{"compound": "W2Mo2S5Te3", "space_group": "P3m1", "system": "-2.4% uniaxial strain along [11-20]", "method": "PET-OMat-S+D3(BJ) (machine-learned potential)", "E_strain [meV per atom]": 6.357, "uniaxial stress (tension positive) [GPa]": -4.393}
{"compound": "Co3Al2", "space_group": "P4/mmm", "system": "+1.5% biaxial strain in the (001) plane, other dimensions held", "method": "rSCAN", "net magnetic moment μ [μB per atom]": 0.54}
{"compound": "BaBiF6", "space_group": "C2/m", "method": "r2SCAN+D3(BJ)", "mean density of states in a window of roughly ±0.2 eV centred on EF [states/eV per atom]": 0.449}
{"compound": "Pt6Cu2Zn", "space_group": "Fmmm", "system": "on the lattice of Au6Cu2Zn", "method": "PET-OMat-S (machine-learned potential)", "bulk elastic modulus [GPa]": 114}
{"compound": "LiMnBi", "space_group": "P4/nmm", "method": "DFT (r2SCAN)", "remark": "not the ground state", "mean density of states in a window of roughly ±0.2 eV centred on EF [states/eV per atom]": 0.270, "spin polarization around the Fermi energy [%]": -63.30, "G_VRH [GPa]": 19.90, "E_Hill [GPa]": 49.58, "C11 [GPa]": 66.24, "C12 [GPa]": 14.27}
{"compound": "ZrSb", "space_group": "P213", "method": "TM", "formation energy [eV per atom]": -0.89}
{"compound": "Lu2GaSi2", "space_group": "Immm", "method": "DFT (PBEsol)", "lowest ω_opt(Γ) (< 0 if imaginary) [cm⁻¹]": 96.26}
{"compound": "Mg3Sn2ZnO6", "space_group": "P4mm", "method": "r2SCAN+D3(BJ)", "theoretical VBM–CBM gap [eV]": 1.86}
{"compound": "MgZnSiAl2", "space_group": "I4mm", "system": "+2% uniaxial strain along [110]", "method": "SevenNet-0 (machine-learned potential)", "E_strain [meV per atom]": 1.221, "uniaxial stress (tension positive) [GPa]": 1.088}
{"compound": "Ta5W4Mo", "space_group": "P4/mmm", "method": "DFT (r2SCAN)", "volume [Å³/atom]": 16.7}
{"compound": "TaW5Ti", "space_group": "Fmm2", "method": "DFT (r2SCAN)", "volumetric mass density [g/cm3]": 16.83, "nearest-neighbor distance averaged over all atoms [angstrom]": 2.732, "lattice parameter a [angstrom]": 3.182, "b [angstrom]": 4.524, "cell parameter along the c axis [angstrom]": 31.47, "Ti-site bond length averaged over the 8 nearest neighbours [angstrom]": 2.760}
{"compound": "BiTeSe3", "space_group": "P21/m", "system": "at 0.5 GPa", "method": "hybrid DFT (HSE06)", "theoretical VBM–CBM gap [eV]": 0.00}